Calculated properties

Experiment gives CrO3 (Ama2) a density of 2.8 g/cm³ and a cohesive energy of 1733.6 kJ/mol (298.15 K, atomisation enthalpy at 298 K).
Q: What does r²SCAN+rVV10 give for CrO3 (Ama2, #40)?
A: The D_calc is 3.02 g/cm^3, the energy above the convex hull of competing phases is 43 meV per atom and the cohesion energy is 4.73 eV per atom.

Q: What does r2SCAN meta-GGA give for Ti5Nb3B8C4 (R-3m, #166) (no spin)?
A: The D_calc is 5.71 g/cm^3, the cohesion energy is 7.08 eV per atom and the N(E_F) is 0.229 per eV per atom.

Q: What does r2SCAN meta-GGA give for RbSc3Ti3N7 (R3m, #160)?
A: The D_calc is 4.78 g/cm^3, the energy above the convex hull of competing phases is 13 meV per atom, the cohesion energy is 6.10 eV per atom and the N(E_F) is 0.10 per eV per atom.

Task: estimate the r²SCAN+rVV10 result for Ba3SiO (Cmcm, #63).
Answer: D_calc 4.73 g/cm^3, energy above the convex hull of competing phases 101 meV per atom and cohesion energy 4.21 eV per atom

Q: What does r2SCAN meta-GGA give for Ba5Ru4O15 (R-3m, #166)?
A: The D_calc is 6.26 g/cm^3, the energy above the convex hull of competing phases is -9 meV per atom and the cohesion energy is 5.32 eV per atom.

Q: What does r2SCAN meta-GGA give for Nb4Au2TlCN (R3m, #160)?
A: The D_calc is 11.62 g/cm^3, the energy above the convex hull of competing phases is 100 meV per atom, the cohesion energy is 5.68 eV per atom and the N(E_F) is 0.35 per eV per atom.

Task: estimate the r2SCAN meta-GGA result for Sc4Ge2AsSe (R-3m, #166) (no spin).
Answer: D_calc 4.78 g/cm^3, cohesion energy 4.92 eV per atom and N(E_F) 0.423 per eV per atom

Task: estimate the r2SCAN meta-GGA result for AlHfBO5 (C2/c, #15).
Answer: D_calc 6.91 g/cm^3 and cohesion energy 6.97 eV per atom

Q: What does r2SCAN meta-GGA give for Mn2RuSn (I-4m2, #119)?
A: The D_calc is 8.87 g/cm^3, the energy above the convex hull of competing phases is -47 meV per atom, the cohesion energy is 4.20 eV per atom and the N(E_F) is 0.34 per eV per atom.

Task: estimate the r2SCAN meta-GGA result for In2GaAs3 (I-4m2, #119).
Answer: D_calc 5.47 g/cm^3, energy above the convex hull of competing phases 22 meV per atom and cohesion energy 3.10 eV per atom

Task: estimate the r2SCAN meta-GGA result for TbCuSi (P63/mmc, #194).
Answer: D_calc 7.43 g/cm^3, energy above the convex hull of competing phases -62 meV per atom and N(E_F) 0.39 per eV per atom

Q: What does r2SCAN meta-GGA give for ZrTa8S (P4/nmm, #129)?
A: The D_calc is 14.26 g/cm^3, the energy above the convex hull of competing phases is 67 meV per atom, the cohesion energy is 7.54 eV per atom and the N(E_F) is 1.07 per eV per atom.

Q: What does r2SCAN meta-GGA give for Y2Zr3Ta2C6 (R-3m, #166)?
A: The D_calc is 7.99 g/cm^3, the cohesion energy is 7.47 eV per atom and the N(E_F) is 0.33 per eV per atom.

Measurements on PdTe2 (Cd(OH)2 (C6) type, P-3m1) find a density of 8.3 g/cm³ (single crystal, X-ray density).
Task: estimate the r2SCAN meta-GGA result for PdTe2 (Pa-3).
Answer: D_calc 8.11 g/cm^3, energy above the convex hull of competing phases 43 meV per atom, cohesion energy 3.17 eV per atom and N(E_F) 0.42 per eV per atom

Task: estimate the r2SCAN meta-GGA result for La17GdO24Cl6 (P1, #1).
Answer: D_calc 5.16 g/cm^3, energy above the convex hull of competing phases 52 meV per atom and cohesion energy 6.63 eV per atom

Task: estimate the r²SCAN+U result for Li2FeSiO4 (Pmn21, #31).
Answer: D_calc 3.27 g/cm^3 and energy above the convex hull of competing phases -24 meV per atom

Task: estimate the r2SCAN meta-GGA result for Os4ZnAl6Ge (P2).
Answer: D_calc 10.61 g/cm^3, energy above the convex hull of competing phases 37 meV per atom and cohesion energy 5.40 eV per atom

Q: What does r2SCAN meta-GGA give for Fe5Te4 (I4/m, #87)?
A: The D_calc is 7.22 g/cm^3, the energy above the convex hull of competing phases is 51 meV per atom, the cohesion energy is 3.67 eV per atom and the N(E_F) is 0.37 per eV per atom.

Task: estimate the r²SCAN+rVV10 result for ScSbO4 (I41md, #109).
Answer: D_calc 5.43 g/cm^3, energy above the convex hull of competing phases 23 meV per atom and cohesion energy 5.67 eV per atom

As measured, SrSO4 (celestine, Pnma) has a density of 3.96 g/cm³.
Task: estimate the DFT (PBEsol) result for SrSO4 (Ia-3d, #230).
Answer: D_calc 3.61 g/cm^3 and energy above the convex hull of competing phases 134 meV per atom

Task: estimate the r2SCAN meta-GGA result for Ni3Cu2Pb (P4/nmm, #129).
Answer: D_calc 9.83 g/cm^3, energy above the convex hull of competing phases 87 meV per atom, cohesion energy 4.01 eV per atom and N(E_F) 0.67 per eV per atom

Q: What does r2SCAN meta-GGA give for Th3AsN3 (C2/m, #12)?
A: The D_calc is 9.32 g/cm^3 and the cohesion energy is 6.87 eV per atom.

Experimentally, MnFe2O4 (Fd-3m) has a density of 4.997 g/cm³ (single crystal, X-ray density).
Q: What does r²SCAN+U give for spinel MnFe2O4?
A: The D_calc is 4.93 g/cm^3 and the energy above the convex hull of competing phases is -39 meV per atom.

Task: estimate the r²SCAN+rVV10 result for AgTa2S4 (P63/mmc, #194).
Answer: D_calc 7.19 g/cm^3, energy above the convex hull of competing phases 9 meV per atom, cohesion energy 5.63 eV per atom and N(E_F) 0.37 per eV per atom